DFT results

The etch step (*O)3Si(OH) + H3PO4(g) → (*O)2Si(OH)(OPO(OH)2) + *OH (H3PO4 breaking the Si-O back bond) on amorphous SiO2 with a surface OH density of 4.1 nm⁻² (at the Si that starts bonded to O at 1.59, O at 1.62, O at 1.64 and O at 1.65 Å, whose 1.65 Å bond breaks, 1.45 nm² cell) was studied in RPBE//r2SCAN+rVV10 (remark: r2SCAN+rVV10 missed its lab check on barriers; a higher saddle may lie on the way; one patch of a glass that a learned potential made; one site of one small amorphous model; the surface is metastable, as it has a lower form), where its activation barrier relative to the adsorbed reactants equals 0.92 eV, its barrier height relative to the separated reactants equals 0.64 eV and its ΔE‡_rev equals 1.45 eV. Within r2SCAN+rVV10, the ligand transfer O* + SOCl2 → O-SOCl* + Cl*, which hands Cl to a top Hf atom (originally bonded to 6 O) on pristine monoclinic HfO2(-111) (1.31 nm² cell) (remark: not checked against measurements; a higher saddle may lie on the way; the ligand ends on another atom; the saddle covers only a later part of the step) is found to have an activation barrier relative to the adsorbed state of 0.07 eV, a TS energy relative to separated reactants of -1.24 eV and an effective barrier, defined as the largest rise from any state to a later state of 0.07 eV. Within r2SCAN+rVV10, the reaction [C2H3O2]* + MoO2(acac)2 → acac* + [C2H3O2]MoO2(acac) (MoO2(acac)2 = bis(acetylacetonato)dioxomolybdenum) at a full inhibitor layer of acetic acid (bound by AcOH + NH2* → C2H3O2* + NH3; 4.3 per nm²), less one molecule per cell, on amorphous Si3N4 with 4.3 NH2 and 4.3 NH per nm² (1.16 nm² cell) (remark: not checked against measurements; a higher saddle may lie on the way; a structure isn't fully relaxed; crowded by its periodic images; from a constrained structure, not a true saddle; its edge-sharing tetrahedra may be unusually reactive; one patch of a glass that a learned potential made; the slab has a lower form) is found to have an activation energy from the adsorbed state of 3.40 eV. Within rev-vdW-DF2//r2SCAN+rVV10, the reaction O-H* + SiMe2Cl2 → O-SiMe2Cl* + HCl (SiMe2Cl2 = dichlorodimethylsilane) on amorphous Al2O3 with 7.2 OH/nm² (1.11 nm² cell) (remark: r2SCAN+rVV10 missed its lab check on barriers; one patch of a glass that a learned potential made; the slab has a lower form) is found to have an activation energy from the adsorbed state of 0.03 eV and a TS energy relative to separated reactants of -0.77 eV. The etch step (*Cl)2(*N)AlCl → the surface without it + AlCl3(g) (AlCl3 leaving; once the site has reacted with 3 Cl2) on bare (10-10) facet of AlN (0.93 nm² cell) was studied in RPBE//r2SCAN+rVV10 (remark: not checked against measurements; no saddle was found), where its kinetic barrier equals 1.08 eV. Within rev-vdW-DF2//r2SCAN+rVV10, the etch step (*Si)(*SiH)SiCl2 → the surface without it + SiCl2(g) (SiCl2 leaving; once the site has reacted with 1 HCl) on Si(110), with one H on each top Si atom (1.25 nm² cell) (remark: r2SCAN+rVV10 missed its lab check on barriers) is found to have an E_act of 1.38 eV and a ΔE‡_rev (adsorbed products → TS) of 0.63 eV. The etch step *AlCl2 + *Cl → AlCl3(g) (the Al is an adatom, and takes Cl from the terrace) on (111) surface of aluminum carrying 3.6 Cl per nm² on the terrace (1.10 nm² cell) was studied in r2SCAN+rVV10 (remark: not checked against measurements), where its kinetic barrier equals 0.11 eV and its overall activation energy with desorption included, taken as the largest climb from any state to a later one equals 1.25 eV. Within RPBE//r2SCAN+rVV10, the reaction H* + H* → H2(g) (recombinative desorption) at neighbouring atoms of two dimers in one row (Si-H and Si-H) on Si(001)-2×1 surface with a single subsurface Ge atom beneath the reactive site, otherwise clean (2.36 nm² cell) (remark: r2SCAN+rVV10 missed its lab check on barriers; a bare dimer is flat rather than buckled in some state) is found to have a ΔE‡ of 2.04 eV and a ΔE‡_rev (adsorbed products) of 0.11 eV. Within rev-vdW-DF2//r2SCAN+rVV10, the reaction SiHCl3(g) → SiHCl2* + Cl* (dissociative adsorption; SiHCl2 goes to the Ge adatom and Cl to the Ge rest atom) at an adatom and the nearest rest atom (bare Ge and bare Ge) on clean Ge(111)-2×2 with adatoms (1.66 nm² cell) (remark: r2SCAN+rVV10 missed its lab check on barriers) is found to have an activation barrier relative to the adsorbed state of 1.19 eV, a transition state energy with respect to the isolated reactants of 0.77 eV, a backward reaction barrier of 1.35 eV and an energetic span of the reaction path (largest rise from any state to a later one) of 1.19 eV. The reaction O-H* + SiH4 → O-SiH3* + H2 on amorphous Si2N2O with 1.7 NH2, 3.4 OH and 3.4 NH per nm² (1.18 nm² cell) was studied in rev-vdW-DF2//r2SCAN+rVV10 (remark: r2SCAN+rVV10 missed its lab check on barriers; its edge-sharing tetrahedra may be unusually reactive; one patch of a glass that a learned potential made; the slab has a lower form), where its activation energy from the adsorbed state equals 1.35 eV and its TS energy relative to separated reactants equals 1.10 eV. The reaction MoO2Br2 → MoO2Br* + Br* on pristine Pt(111) (1.07 nm² cell) was studied in rev-vdW-DF2//r2SCAN+rVV10 (remark: r2SCAN+rVV10 missed its lab check on barriers; its electronic state is in doubt; the adsorbed molecule has a nearly broken bond), where its activation energy from the adsorbed state equals 0.78 eV. Within optB88-vdW//r2SCAN+rVV10, the reaction C4H9S* → C4H8 + SH* at a full inhibitor layer of butanethiol (bound by BuSH → C4H9S* + ½ H2; 5.7 per nm²) on pristine Ru(0001) (1.57 nm² cell) (remark: r2SCAN+rVV10 missed its lab check on layers' densities and losses; a lower path may exist) is found to have an energy barrier to reaction of 1.60 eV. Within rev-vdW-DF2//r2SCAN+rVV10, the reaction Ru(EtCp)(NC4H4) → Ru(NC4H4)* + EtCp* (Ru(EtCp)(NC4H4) = (ethylcyclopentadienyl)(pyrrolyl)ruthenium) on hydroxylated monoclinic ZrO2(-111), with 4.5 bridging OH per nm² (1.33 nm² cell) (remark: r2SCAN+rVV10 missed its lab check on barriers) is found to have an activation energy from the adsorbed state of 3.01 eV and a TS energy relative to separated reactants of 1.58 eV. Within RPBE//r2SCAN+rVV10, the reaction benzotriazole → C6H4N3* + H* (by N-H scission) on pristine Cu(111) (0.88 nm² cell) (remark: r2SCAN+rVV10 missed its lab check on barriers) is found to have an activation energy from the adsorbed state of 1.03 eV and a TS energy relative to separated reactants of 1.50 eV.